Crystal, Space group, System, Theory, Remark, E_f [eV]
TaMo2SnS8, "P-6m2, hexagonal", "Vac_S[0] center (site 4 of 4), 36-atom cell, chemical potentials of the pure elements", r2SCAN+rVV10, -, 3.01
La2Cu3Ga, Fmmm, "neutral La-on-Cu antisite (site 1 of 2), 36-atom cell, from the pure elements", r2SCAN meta-GGA, -, 0.68
TiTaNbCo9, "Amm2, orthorhombic", "Vac_Co[0] center (next to 8 Co, 1 Nb, 1 Ta and 2 Ti), 24-atom cell, chemical potentials of the pure elements", rMS-RPBEl, doubtful: it includes the strain energy of another functional's geometry, 2.36
Na3BrI2, Immm, "neutral I-on-Br antisite, 30-atom cell, from the pure elements", PET-OMat-S (machine-learned potential), -, 0.60
TaW2MoSi8, "C2/m, monoclinic", "Ta_W[0] center, 36-atom cell, chemical potentials of the pure elements", r2SCAN+SOC, doubtful: it includes the strain energy of another functional's geometry, -0.20
Ca4Y3ScTe8, "R-3m, rhombohedral", "Y_i[0] center, 32-atom cell, chemical potentials of the pure elements", DFT (PBEsol), -, 2.50
SrPd2Zn, "C2/m, monoclinic", "Vac_Zn[0] center (site 2 of 2), 36-atom cell, chemical potentials of the pure elements", r2SCAN+SOC, doubtful: it includes the strain energy of another functional's geometry, 1.52
MgCdZn2O4, "R3m, rhombohedral", "Vac_Cd[0] center, 32-atom cell, chemical potentials of the pure elements", DFT (PBEsol), -, 4.53